DFT results

compound & symmetry & system & method & remark & A$_{iso}$(²⁹Si) [MHz] & ²⁹Si dipolar hyperfine coupling T (A∥ = a$_{iso}$ + 2T) [MHz] \\
\hline
3C-SiC & - & B$_\text{Si}$–v$_\text{Si}$ center, 3C polytype, charge -1, spin 1, about Cs symmetry, nucleus: Si with 4 C at 1.84 to 1.90 Å, 3.73 Å from the atom with the most spin, mean of 2 alike & PBEsol on HSE06 geometries & the ground state is unsure; may be spin-contaminated; the isotropic part lacks core polarization & 9.69 & 0.21 \\
diamond cubic Si & Fd$\bar{3}$m, #227 & Sb$_\text{Si}$–Te$_\text{Si}$ center, charge 0, spin 1/2, about C3v symmetry, nucleus: Si with 4 Si at 2.35 to 2.36 Å, 3.87 Å from the atom with the most spin, mean of 3 alike & DD-PBE0 on HSE06 geometries & the cell is far too small for this state; the isotropic part lacks core polarization & -7.48 & -0.77 \\